With PBEsol, we obtain for HfTiSrBaO<sub>6</sub> (I-4) (-2% biaxial strain parallel to (110)) a cell volume per atom of 13 Å^3/atom.